When columbite-type Nb2MgO6 is calculated with a fit to the RPA's screening (on r²SCAN's bands), the inverse screening length is 1.42 Å⁻¹. When VKCl6 (#148) is calculated with a fit to the RPA's screening (on r²SCAN's bands), the inverse screening length is 1.22 Å⁻¹. When α-Bi2O3 (#14) is calculated with a fit to the RPA's screening (on r²SCAN's bands), the inverse screening length is 1.30 Å⁻¹. We ran a fit to the RPA's screening (on r²SCAN's bands) on Be2ZnO3 (#36) and found that its inverse screening length is 1.51 Å⁻¹.